DFT results

Compound & Case & Theory & Result \\
\hline
gaseous SnHCl2 & name: dichlorohydridotin & ωB97X-D3(BJ) & zero-point energy 0.231 eV \\
gaseous InCl3(OMe2)⁻ & doublet, anion of: trichloro(dimethyl ether)indium & ωB97X-D3(BJ) & zero-point energy 2.305 eV \\
gaseous RhCp(py)⁻ & doublet, rearranged, anion of: (cyclopentadienyl)(pyridine)rhodium & ωB97X-D3(BJ) & zero-point energy 4.658 eV \\
gaseous SnH2(OH2) & name: aquadihydridotin & ωB97X-D3(BJ) & zero-point energy 0.977 eV; lowest harmonic wavenumber 31 cm-1; highest harmonic wavenumber 3910 cm-1 \\
gaseous SnMe(CF3)⁺ & doublet, cation of: methyl(trifluoromethyl)tin & ωB97X-D3(BJ) & zero-point energy 1.325 eV \\
gaseous SiMe(OH)2⁻ & singlet, anion of: dihydroxo(methyl)silicon & ωB97X-D3(BJ) & zero-point energy 1.738 eV \\
gaseous TiMeF2 & name: difluoro(methyl)titanium & ωB97X-D3(BJ) & zero-point energy 1.038 eV; lowest harmonic wavenumber 72 cm-1; highest harmonic wavenumber 3140 cm-1 \\
gaseous CH2FI⁺ & doublet, cation of: fluoroiodomethane & ωB97X-D3(BJ) & zero-point energy 0.801 eV; lowest harmonic wavenumber 252 cm-1; highest harmonic wavenumber 3164 cm-1 \\
gaseous MoO2(OH)⁺ & singlet, cation of: hydroxodioxomolybdenum & ωB97X-D3(BJ) & zero-point energy 0.536 eV; lowest harmonic wavenumber 223 cm-1; highest harmonic wavenumber 3807 cm-1 \\
gaseous SiH(OH)3⁺ & doublet, cation of: trihydroxysilane & ωB97X-D3(BJ) & zero-point energy 1.264 eV; lowest harmonic wavenumber 277 cm-1; highest harmonic wavenumber 3860 cm-1 \\
gaseous SiEt(OMe) & name: ethyl(methoxo)silicon & ωB97X-D3(BJ) & zero-point energy 2.940 eV \\
gaseous Se(vinyl)⁻ & singlet, anion of: vinylselenium & ωB97X-D3(BJ) & zero-point energy 1.123 eV; lowest harmonic wavenumber 342 cm-1; highest harmonic wavenumber 3200 cm-1 \\
gaseous SiMe3I & name: iodotrimethylsilane & ωB97X-D3(BJ) & zero-point energy 3.066 eV \\
gaseous BeMe & name: methylberyllium & ωB97X-D3(BJ) & zero-point energy 0.956 eV; lowest harmonic wavenumber 583 cm-1; highest harmonic wavenumber 3112 cm-1 \\
gaseous Ga(hfac) & name: (hexafluoroacetylacetonato)gallium & ωB97X-D3(BJ) & zero-point energy 1.827 eV \\
gaseous BiMe3 & name: trimethylbismuth & ωB97X-D3(BJ) & zero-point energy 2.948 eV \\
gaseous AlH2(iPr)⁺ & doublet, cation of: dihydrido(isopropyl)aluminium & ωB97X-D3(BJ) & zero-point energy 2.844 eV \\
gaseous TiMeCl⁺ & doublet, cation of: chloro(methyl)titanium & ωB97X-D3(BJ) & zero-point energy 0.948 eV; lowest harmonic wavenumber 51 cm-1; highest harmonic wavenumber 3144 cm-1 \\
gaseous IrMe(CO)3⁻ & doublet, anion of: tricarbonyl(methyl)iridium & ωB97X-D3(BJ) & zero-point energy 1.643 eV \\
gaseous Hf(SiCl3)Cl3⁻ & doublet, anion of: trichloro(trichlorosilyl)hafnium & ωB97X-D3(BJ) & zero-point energy 0.235 eV; lowest harmonic wavenumber 18 cm-1; highest harmonic wavenumber 521 cm-1 \\
gaseous Si(nPr)Cl3 & name: trichloro(propyl)silane & ωB97X-D3(BJ) & zero-point energy 2.744 eV \\
gaseous TeCl(NH2)⁻ & doublet, anion of: amidochlorotellurium & ωB97X-D3(BJ) & zero-point energy 0.688 eV; lowest harmonic wavenumber 60 cm-1; highest harmonic wavenumber 3645 cm-1 \\
gaseous GeH(vinyl)⁺ & doublet, rearranged, cation of: hydrido(vinyl)germanium & ωB97X-D3(BJ) & zero-point energy 1.428 eV; lowest harmonic wavenumber 282 cm-1; highest harmonic wavenumber 3241 cm-1 \\
gaseous PbO2 & name: lead dioxide & ωB97X-D3(BJ) & zero-point energy 0.119 eV \\
gaseous LaCl3(AsH3)⁻ & doublet, anion of: (arsine)trichlorolanthanum & ωB97X-D3(BJ) & zero-point energy 0.720 eV; lowest harmonic wavenumber 32 cm-1; highest harmonic wavenumber 2288 cm-1 \\
gaseous GaMe2(iBu) & name: isobutyldimethylgallium & ωB97X-D3(BJ) & zero-point energy 5.259 eV \\
gaseous Mo(CO)4(PMe3) & name: tetracarbonyl(trimethylphosphine)molybdenum & ωB97X-D3(BJ) & zero-point energy 4.062 eV \\
gaseous AsMe2⁻ & singlet, anion of: dimethylarsenic & ωB97X-D3(BJ) & zero-point energy 1.961 eV \\
gaseous NCl2Br⁺ & doublet, cation of: bromodichloroamine & ωB97X-D3(BJ) & zero-point energy 0.182 eV \\
gaseous NiS⁺ & quartet, cation of: nickel monosulfide & ωB97X-D3(BJ) & zero-point energy 0.023 eV; harmonic wavenumber 368 cm-1 \\
gaseous AlCl2(OCH2CF3)⁻ & doublet, anion of: dichloro(2,2,2-trifluoroethoxo)aluminium & ωB97X-D3(BJ) & zero-point energy 1.370 eV \\
gaseous triaz⁻ & singlet, anion of: the neutral radical of the 1,3-diisopropyltriazenido ligand & ωB97X-D3(BJ) & zero-point energy 5.473 eV \\